DFT results

crystal  symmetry  functional  superconducting temperature by anisotropic Eliashberg theory in r2SCAN [K]
Nb7SrO9  P4/mmm, No. 123  anisotropic Eliashberg theory in r2SCAN  0.2